DFT results

1. BaPtO3 [C2/m, monoclinic]: r2SCAN relative permittivity εr (electronic contribution, averaged over directions) 4.756, mean long-wavelength refractive index 2.181
2. TiPS [P4/nmm, tetragonal]: r2SCAN E_f -1.11 eV/atom
3. BaMgS2 [Pmmn, orthorhombic]: PET-MAD-S 1.6 (machine-learned potential) E_f -2.08 eV/atom
4. RbGaGeBr5Cl [P1, triclinic]: PBEsol volume per atom 33.9 Å3/atom